When ZrS2 (P-3m1) is measured, the density is 3.87 g/cm³ (C6 (CdI2 type), 298 K) and the cohesive energy is 5.98 eV per atom (heats of formation). When 1T-zirconium disulfide (space group P3̄m1) is calculated with r2SCAN+rVV10, the theoretical density is 3.76 g/cm³, the formation energy with respect to competing phases is -55 meV/atom and the cohesive energy is 5.84 eV/atom.